LAK ΔSCF on r2SCAN geometries run on amorphous In-Ga-Zn oxide (In:Ga:Zn = 4:2:3), O atom (neighbours Ga at 1.83 Å (which has 4 O), Zn at 1.88 Å (4 O), In at 2.02 Å (5 O)), defect-free, quenched sample 2 (remark: not checked against measurements; a learned potential made the glass) finished: O 1s core-level shift (CLS) from the mean O binding energy in the pristine film = 0.30 eV
rev-vdW-DF2//r2SCAN+rVV10 run on H-covered Si0.5Ge0.5(001)-2×1, strained to the lattice of Si (−2.0%), reaction H* + H* → H2(g) (recombinative desorption) at neighbouring atoms of two dimers in one row (Si-H and Ge-H), 2.36 nm² cell (remark: r2SCAN+rVV10 missed its lab check on barriers; one random arrangement of the alloy) finished: E_act = 1.67 eV, energy barrier of the reverse surface reaction, from adsorbed products = -0.18 eV, max(Ej − Ei) over all states i and later states j of the reaction path, including the desorbed state = 1.93 eV
DFT-HSE06 run on P21/c HfO2 co-doped with 6.25% Al and 6.25% Y on the cation sublattice, charge-compensated by vacancies on 3.12% of O sites, cell and ions relaxed to zero stress, single Hf28Al2Y2O62 SQS cell finished: one third of the trace of the static dielectric tensor at fixed strain = 16.7, lowest principal static dielectric constant at constant strain = 14.9, intermediate principal static dielectric constant at constant strain = 17.1, largest principal static dielectric constant at fixed strain = 18.1
LAK run on amorphous SiO2 layer between (110)-oriented tungsten electrodes with an added O coverage of 1.8 nm⁻², int. 1 (remark: one small model of the interface; the same calculation in HSE06 failed its lab check) finished: ΦBn = EC(oxide) − EF(metal) = 2.27 eV
r2SCAN+rVV10 run on a-Al2O3 (7.2 OH/nm²), MoO2Cl2 adsorbed on a full inhibitor layer of phenol (bound by phenol + OH* → C6H5O* + H2O; 3.6 per nm²), 1.11 nm² supercell (remark: not checked against measurements; one patch of a glass that a learned potential made; the slab has a lower form) finished: molecular adsorption energy (negative if bound) = -0.59 eV
a collision-limit estimate on CCSD(T)//PBE0-D3(BJ) run on gas-phase reaction AlCl2(OEt) → AlCl(OEt) + Cl (remark: not checked against measurements) finished: upper bound on log10(k∞/s⁻¹) at 200 °C = -36.7, upper bound on log10(k∞/s⁻¹) at 300 °C = -27.3, upper bound on log10(k∞/s⁻¹) at 400 °C = -20.8
r2SCAN+rVV10 run on wurtzite Al0.75Sc0.25N co-doped with Mg (8.33% of cation sites) and Hf (8.33% of cation sites), unstressed single-domain crystal, disorder represented by a single Al28Sc12Hf4Mg4N48 quasirandom cell (remark: not checked against measurements) finished: stiffness coefficient C11 = 296 GPa, stiffness coefficient C12 = 147 GPa, stiffness coefficient C13 = 134 GPa, stiffness coefficient C33 = 190 GPa, stiffness coefficient C44 = 100 GPa
scalar-relativistic Hartree-Fock run on isolated system of one neutral carbon atom and one neutral oxygen atom, lowest-energy state found, classical scattering from the repulsive branch, as a function of c.m. collision energy (remark: not checked against measurements) finished: momentum-transfer cross section at 100 eV = 1.12 Å², momentum-transfer cross section at 300 eV = 0.630 Å², momentum-transfer cross section at 1000 eV = 0.231 Å², momentum-transfer cross section at 3000 eV = 0.0759 Å²
ωB97M-V//ωB97X-D3(BJ) run on gaseous MoF2Cl3, name: trichlorodifluoromolybdenum (remark: not checked against measurements; unsure, as CCSD(T) disagrees) finished: vertical ionization energy = 10.07 eV
LAK + Landauer transport run on symmetric Σ7 (321)[-111] tilt grain boundary in RuAl (CsCl structure) decorated with S on Ru sites, solute concentration per unit boundary area: 3.0 nm⁻² (remark: the same calculation in r2SCAN missed its lab check on pure metals' clean boundaries; may not be converged) finished: excess specific resistance relative to the clean boundary = 0.64 fΩ m², RA product = 1.82 fΩ m², mean reflection coefficient for electrons = 71.3 %, area-normalised Landauer conductance, G/A = 0.3910 ×10¹⁵ S/m²
ωB97M-V//ωB97X-D3(BJ) run on Br⁻ + WBr3⁺ ion-pair channel of gas-phase WBr4 under electron impact (remark: not checked against measurements; a ground state's spin is unsure) finished: minimum energy thermochemically required for the reaction at 0 K = 8.01 eV
DFT-HSE06 run on wurtzite Al0.75Sc0.25N co-doped with Zn (4.17% of cation sites) and Hf (4.17% of cation sites), unstressed single-domain crystal, disorder represented by a single Al32Sc12Hf2Zn2N48 quasirandom cell (remark: not checked against measurements) finished: stiffness coefficient C11 = 317 GPa, stiffness coefficient C12 = 146 GPa, stiffness coefficient C13 = 131 GPa, stiffness coefficient C33 = 229 GPa, stiffness coefficient C44 = 101 GPa